compound & space group & functional & result \\
\hline
trigonal K2GeF6 & - & HSE03 & calculated smallest direct gap 8.418 eV \\
HfSe2 & I-42d & PBEsol & volume 30.7 Å³/atom \\